* amorphous InGaZnO4 quenched at 270 K/ps, Ga atom (neighbours O at 1.86, 1.92, 1.93 and 2.20 Å; H at 1.59 Å; nearest metal Zn at 2.94 Å; 1.59 Å from the defect) at interstitial H (charge -1; as H on metal; nearest metals Ga at 1.6 Å, Zn at 2.3 Å, Zn at 2.5 Å, In at 3.1 Å and Ga at 3.1 Å): HSE06 on r²SCAN geometries (remark: such values missed their lab check; a learned potential made the glass; usually not the lowest form at this charge) quadrupole coupling C_Q of ⁷¹Ga -26.4 MHz, field-gradient asymmetry η 0.55